Simulation summary

formula  symmetry  theory  remark  result
Ti₂CoCu  #139  PET-OMat-S (machine-learned potential)  -  elastic constant C44 64.54 GPa; Poisson's ratio (Hill average) 0.345; longitudinal speed of sound in a polycrystal 5.376 km/s; transverse speed of sound in a polycrystal 2.613 km/s; elastic Debye temperature 364.0 K
BaCdBiCl  #129  SevenNet-l3i5 (machine-learned potential)  -  elastic constant C44 9.59 GPa; Poisson's ratio (Hill average) 0.374; longitudinal speed of sound in a polycrystal 2.593 km/s; transverse speed of sound in a polycrystal 1.163 km/s; elastic Debye temperature 123.1 K
Fe₃AlGe₂  #191  PET-OMat-S (machine-learned potential)  -  elastic constant C44 59.47 GPa; Poisson's ratio (Hill average) 0.253; longitudinal speed of sound in a polycrystal 6.133 km/s; transverse speed of sound in a polycrystal 3.527 km/s; elastic Debye temperature 479.5 K
CaAl₂Sb  #123  SevenNet-l3i5 (machine-learned potential)  -  elastic constant C44 18.27 GPa; Poisson's ratio (Hill average) 0.323; longitudinal speed of sound in a polycrystal 4.059 km/s; transverse speed of sound in a polycrystal 2.076 km/s; elastic Debye temperature 244.1 K
Ag₂InGaO₄  #164  SevenNet-0 (machine-learned potential)  -  elastic constant C44 10.00 GPa; Poisson's ratio (Hill average) 0.388
CaRhC  #131  SevenNet-l3i5 (machine-learned potential)  doubtful: it relaxed to a cell whose proportions differ from the given one's by over 8%  elastic constant C44 28.98 GPa; Poisson's ratio (Hill average) 0.290; longitudinal speed of sound in a polycrystal 5.585 km/s; transverse speed of sound in a polycrystal 3.035 km/s; elastic Debye temperature 388.2 K
Ti₂RuNiSb₂  #122  MACE-MPA-0 (machine-learned potential)  -  elastic constant C44 50.98 GPa; Poisson's ratio (Hill average) 0.323; longitudinal speed of sound in a polycrystal 5.582 km/s; transverse speed of sound in a polycrystal 2.853 km/s; elastic Debye temperature 360.5 K
La3CuTiS7  P63  SevenNet-0 (machine-learned potential)  -  elastic constant C44 23.23 GPa; Poisson's ratio (Hill average) 0.324; longitudinal speed of sound in a polycrystal 4.222 km/s; transverse speed of sound in a polycrystal 2.152 km/s; elastic Debye temperature 252.0 K